UFe2SiC (Cmcm), no spin
functional: r²SCAN
average volume per atom: 12.7 Å^3/atom

LaMg2 (P6/mmm)
functional: r²SCAN
E_f: -0.12 eV per atom

LuAgO2 (P63/mmc)
functional: r2SCANh
calculated minimum vertical gap between the valence and conduction bands: 3.67 eV
ρ: 8.39 g/cm^3

calcite-type chromium orthoborate
functional: r2SCAN+U
remark: the magnetic order is undecided
net magnetic moment μ: 0.60 Bohr magnetons per atom